| Formula | Symmetry | System | Method | Result |
|---|---|---|---|---|
| tetragonal Nb₃Al | P4/mmm | - | r2SCAN meta-GGA | shear modulus 61 GPa; Young's modulus 162 GPa |
| hexagonal Ba₅Ru₂O₁₀ | P6₃/mmc | - | r2SCAN meta-GGA | net moment 0.00 μB/atom |
| orthorhombic CoPdGe | Cmcm | - | r2SCAN meta-GGA | bulk modulus 160 GPa |
| GaSe | Pa-3 | (210) surface | r²SCAN+rVV10 | surface energy 0.36 J/m2 |